Calculated properties

r2SCAN+rVV10 gives Cu2InGaS4 in I-42m, #121 a shear modulus of 32 GPa and a Young's modulus of 85 GPa.

diffusion Monte Carlo on cohesion (with LDA's fixed nodes, against r2SCAN) gives C2H6TeI2 in C2/c, #15 a correction by diffusion Monte Carlo to the cohesive energy of 0.02 eV per atom.

DFT-r2SCAN gives Fe2Co3Si in P-3m1 a formation energy of -0.34 eV per atom.

DFT-r2SCAN predicts that a (100) slab of AuBe5-type ZrNi5 in F-43m, #216 has a surface energy of 2.37 J/m².